HSE06 predicts that substitutional O on the N site (site 1 of 3) in triclinic NaTCM (NaC$_4$N$_3$) (P$\bar{1}$) (1 out of 18) has a substitution energy of -1.07 eV.
r2SCAN+D3(BJ)+SOC predicts that substitutional Te on the P site (site 1 of 2) in monoclinic Al$_3$PAs$_2$ (Pm) (1 out of 8) (remark: doubtful: the k-mesh, or the interpolation on it, may be too coarse) has a substitution energy of 1.53 eV.
HSE06 gives substitutional Au on the Ag site in cubic MgY$_2$Ag (Fm$\bar{3}$m) (1 out of 8) a substitution energy of -1.12 eV.
LDA predicts that substitutional Bi on the As site in cubic boron monoarsenide (1 out of 27) (remark: doubtful: it includes the strain energy of another functional's geometry) has a substitution energy of 2.44 eV.
PET-OMat-S (machine-learned potential) gives substitutional Ca on the Mo site in hexagonal molybdenum(IV) telluride (1 out of 8) (remark: doubtful: it includes the strain energy of another functional's geometry) a substitution energy of 0.68 eV.
MS0 predicts that substitutional Pb on the Bi site (5-fold site) in monoclinic BiAt (C2/m) (1 out of 12) (remark: doubtful: it includes the strain energy of another functional's geometry) has a substitution energy of -0.07 eV.
GGA-PBEsol gives substitutional Pb on the Sb site in hexagonal Ca$_5$Sb$_3$ (P6$_3$/mcm) (1 out of 12) a substitution energy of 1.09 eV.
r2SCAN+SOC gives substitutional Br on the S site (5-fold site) in orthorhombic SrCuInS$_3$ (Cmcm) (1 out of 18) (remark: doubtful: it includes the strain energy of another functional's geometry) a substitution energy of 0.31 eV.
HSE06 predicts that substitutional Cu on the Zn site (next to 3 Hf, 8 Ni and 3 Zn) in trigonal HfNi$_3$Zn$_2$ (P$\bar{3}$m1) (1 out of 12) has a substitution energy of 0.48 eV.
SevenNet-l3i5 (machine-learned potential) predicts that substitutional As on the Se site (next to 4 Cd) in tetragonal Cd$_2$HgSe$_3$ (I$\bar{4}$m2) (1 out of 15) has a substitution energy of 1.46 eV.
LDA predicts that Sr substituting for K (site 1 of 2) in KTe (P-62m) (1 in 18) (remark: doubtful: it includes the strain energy of another functional's geometry) has a substitution energy of -2.28 eV.
r2SCAN+rVV10 predicts that substitutional Ca on the Sr site in trigonal Sr$_2$Au$_3$Al$_6$ (P31m) (1 out of 6) (remark: doubtful: it includes the strain energy of another functional's geometry) has a substitution energy of -0.06 eV.
GGA-PBEsol gives substitutional N on the O site (6-fold site) in monoclinic Ca$_4$O$_3$F$_2$ (C2/m) (1 out of 9) a substitution energy of 5.63 eV.
HSE06 gives Zn substituting for In (next to 3 Pd, 2 Pt and 6 Ti) in Ti2PtPdIn2 (P-6m2) (1 in 12) a substitution energy of 0.05 eV.
r²SCAN gives substitutional P on the Se site in monoclinic Rh$_3$Bi$_2$Se$_2$ (C2/m) (1 out of 8) a substitution energy of 0.24 eV.
PET-OMAD-S (machine-learned potential) predicts that substitutional vanadium on the Hf site (site 1 of 2) in rhombohedral Hf$_4$Zr$_2$C$_5$ (R$\bar{3}$m) (1 out of 12) has a substitution energy of -0.30 eV.
r²SCAN predicts that substitutional Co on the Cr site in tetragonal dichromium boride (Cr$_2$B) (I4/mcm) (1 out of 16) has a substitution energy of 0.22 eV.
BEEF-vdW gives substitutional Mo on the Ta site in trigonal TiSi$_3$TaC$_5$ (P3m1) (1 out of 4) (remark: doubtful: it includes the strain energy of another functional's geometry) a substitution energy of 0.76 eV.
vdW-DF3-opt2 predicts that substitutional F on the P site (5-fold site) in orthorhombic molybdenum diphosphide (MoP$_2$) (Cmc2$_1$) (1 out of 24) (remark: doubtful: it includes the strain energy of another functional's geometry) has a substitution energy of 0.83 eV.
r²SCAN gives substitutional Ti on the Nb site (next to 2 Al, 6 Mo and 6 Nb) in monoclinic Nb$_6$Mo$_5$Al (C2/m) (1 out of 12) a substitution energy of -0.12 eV.
GGA-PBEsol gives substitutional P on the Se site in monoclinic TlAuSe (C2/m) (1 out of 12) a substitution energy of 1.25 eV.
LDA gives substitutional Co on the Ga site in zinc-blende gallium mononitride (F$\bar{4}$3m) (1 out of 16) (remark: doubtful: it includes the strain energy of another functional's geometry) a substitution energy of 3.38 eV.
r²SCAN predicts that substitutional Se on the Te site (site 3 of 3) in monoclinic Y$_8$Sb$_3$Te$_4$ (C2/m) (1 out of 8) has a substitution energy of -0.93 eV.
GGA-PBEsol predicts that substitutional Rh on the Ir site in cubic Mo$_3$Ir (Pm$\bar{3}$n) (1 out of 8) has a substitution energy of 0.35 eV.